Simulation summary

gaseous H2O, name: water by r2SCAN-D4//ωB97X-D3(BJ) (remark: not checked against measurements) => adiabatic ionization energy (AIE) 12.36 eV